First-principles data

| Formula | System | Functional | Average nearest-neighbor distance ⟨d_NN⟩ [Å] | Thickness d from the bottommost to the topmost atom [Å] | Distance from a substituted site to the nearest host atom in the film [Å] |
|---|---|---|---|---|---|
| scandium | (111)-cut slab, ~8 Å thick, outermost Sc replaced by Zr | DFT (r2SCAN) | 3.160 | 5.050 | 3.160 |